DFT results

* LaPtCuSn2 (space group I-4m2): DFT-r2SCAN computed band gap with spin-orbit coupling 0.00 eV
* PtAgO3 (space group R-3, No. 148): DFT-r2SCAN computed band gap with spin-orbit coupling 0.00 eV
* CoPrSb2 (space group P4/nmm, No. 129): DFT-r2SCAN (remark: 4f levels left out) computed band gap with spin-orbit coupling 0.00 eV
* PuPb2I6 (space group C2/m, No. 12): r2SCAN+rVV10 computed band gap with spin-orbit coupling 0.00 eV
* IrLaSb2 (space group Cmmm, No. 65): r2SCAN+rVV10 computed band gap with spin-orbit coupling 0.00 eV
* La3PtCu3 (space group Imm2): DFT-r2SCAN computed band gap with spin-orbit coupling 0.00 eV
* Ga2RhTa (space group P4/mmm, No. 123): DFT-r2SCAN computed band gap with spin-orbit coupling 0.00 eV
* AgNiSb6 (space group C2/m, No. 12): r2SCAN+rVV10 computed band gap with spin-orbit coupling 0.00 eV
* NbZrTe4 (space group C2/m, No. 12): r2SCAN+rVV10 computed band gap with spin-orbit coupling 0.00 eV
* Fe2Ir6Zn (space group P42/mnm): DFT-r2SCAN computed band gap with spin-orbit coupling 0.00 eV
* Sc2Mg2AuCd3 (space group P-4m2): DFT-r2SCAN computed band gap with spin-orbit coupling 0.00 eV
* ordered Hf1.5Zr0.5Rh (space group P4/mmm, No. 123): DFT-r2SCAN computed band gap with spin-orbit coupling 0.00 eV